DFT results

## HgZnSeTe [P-4m2, No. 115], Li incorporated on the Zn sublattice (next to 4 Se), substitution level 1/8
PBEsol results
theoretical gap between filled and empty levels: 0.000 eV

## Cd3Se2Te [Imm2, No. 44]
HSE06 results
theoretical band gap: 1.30 eV

## Ag2ZnCoTeO6 [C2, No. 5]
EV93 results
largest spin moment on one atom: 2.609 μB
median energy of the optical transitions: 6.389 eV

## Ca2Nb2O7 [C2/m, No. 12]
r²SCAN results
theoretical band gap: 4.60 eV
observed: Ca2Nb2O7 (phase not stated): band gap = 4.3 eV (powder)

## Hf2WTiO8 [Pm], Nb substituting for Hf (site 1 of 2), 1 in 4
HSE06 results
density of states within about 0.4 eV of the Fermi level: 0.012 states/eV per atom
largest spin moment on one atom: 1.035 μB

## Fr2PoCl4Br2 [I4/mmm]
PBEsol results
elastic constant C13: 7.70 GPa
elastic constant C33: 15.99 GPa
elastic constant C44: 6.84 GPa
Poisson's ratio (Hill average): 0.268
longitudinal speed of sound in a polycrystal: 1.902 km/s
transverse speed of sound in a polycrystal: 1.071 km/s

## AgAlO2 [Pna2_1, No. 33], Zn incorporated on the Al sublattice, substitution level 1/8
r²SCAN results
lattice constant a: 5.432 Å
lattice constant b: 6.974 Å
lattice constant c: 5.413 Å
mean distance from the doped site to its 4 nearest neighbours: 1.941 Å
change in volume per atom: 0.663 %

## TiMnPtAl [F-43m, No. 216], (110) facet, 4.2 Å slab
HSE06 results
remark: doubtful
theoretical band gap: 0.00 eV

## InP [P4_2/mnm, No. 136], (100) facet, 7.2 Å slab
HSE06 results
electron affinity: 3.75 eV
observed: InP (F-43m): electron affinity = 4.3 eV ((100) face, cleaned and annealed surface, UV photoemission)

## BeHfSi [P6_3/mmc, No. 194], (11-20) facet, 3.7 Å slab
LAK results
remark: doubtful: it includes the strain energy of another functional's geometry
surface energy: 2.32 J/m2

## Ge2SnF8 [C2/m, No. 12]
vdW-DF-cx results
theoretical band gap: 2.84 eV

## La2Pd4InAl [P-3m1, No. 164], (10-10) facet, 3.9 Å slab
r²SCAN results
theoretical band gap: 0.00 eV

## Lu8O8H3F5 [R3m, No. 160]
SevenNet-l3i5 (machine-learned potential) results
volume: 12.3 Å³/atom

## UBiTe [P4/nmm], (100) surface, 10.9 Å film
LDA results
remark: doubtful: it includes the strain energy of another functional's geometry
surface energy: 0.90 J/m2

## Ba2Pd4CuSn3 [P-4m2, No. 115], Cs incorporated on the Ba sublattice, substitution level 1/8
PBEsol results
substitution energy: 2.35 eV

## TiRhP [P-62m, No. 189]
SevenNet-l3i5 (machine-learned potential) results
volume: 14.1 Å³/atom

## Al6PAs5 [Cm], (010) surface, 18.0 Å film
HSE06 results
ionization potential: 5.85 eV

## Eu2ZnIn3 [Cm, No. 8]
PBEsol results
formation energy: -0.49 eV/atom

## ZrNi2Si2 [P4/nmm, No. 129], (100) facet, 7.6 Å slab
WC results
work function: 4.40 eV

## CaCdPb [P-62m], (10-10) surface, 13.3 Å film
r²SCAN results
mean distance to the nearest neighbour: 3.077 Å
distance between the film's outermost nuclei: 12.16 Å
shortest distance between two atoms: 2.936 Å

## CdZn3S2Te2 [P3m1]
r2SCAN+SOC results
electron effective mass: 0.14 m_e

## Na5NpO6 [C2/m, No. 12], neutral vacancy on the Na sublattice (site 2 of 3), 36 atoms per supercell
PBEsol results
mean outward shift of the defect site's first shell of neighbours: 0.116 Å
largest shift of a host atom: 0.187 Å

## Zr4RhGe [I422, No. 97]
SevenNet-0 (machine-learned potential) results
elastic constant C44: 13.99 GPa
Poisson's ratio (Hill average): 0.437
longitudinal speed of sound in a polycrystal: 4.449 km/s
transverse speed of sound in a polycrystal: 1.489 km/s
elastic Debye temperature: 185.4 K

## Cd3Zn2S2Te3 [Imm2, No. 44], (100) facet, 6.4 Å slab
PBEsol results
electron affinity: 4.05 eV